First-principles data

DFT-LDA predicts that ordered Ta₀.₅Nb₀.₅N (space group Cm) has a distance from niobium to the closest atom in its first coordination shell of 2.035 Å and a d_max from Nb to its first coordination shell of 2.151 Å. DFT (PBE) gives TaNbCN (space group Cm) a distance from niobium to the closest atom in its first coordination shell of 2.234 Å and a d_max from Nb to its first coordination shell of 2.271 Å. r2SCAN meta-GGA predicts that Hf₃Nb₃C₂N₄ (space group C2/m) has a distance from niobium to the closest atom in its first coordination shell of 2.204 Å and a d_max from Nb to its first coordination shell of 2.301 Å. DFT (PBE) gives NbWMo2 (space group Pm) a distance from niobium to the closest atom in its first coordination shell of 2.753 Å and a d_max from Nb to its first coordination shell of 2.808 Å.